Computed values

With DD-RSH-CAM, we obtain for substitutional germanium on the tellurium site in zinc blende CdTe a nearest-neighbor Ge-Cd distance (charge state -1) of 2.56 Å, a displacement of Ge from the lattice site in charge state -1 of 0.14 Å, a nearest-neighbor Ge-Cd distance (charge state -2) of 2.53 Å and a displacement of Ge from the lattice site in charge state -2 of 0.06 Å.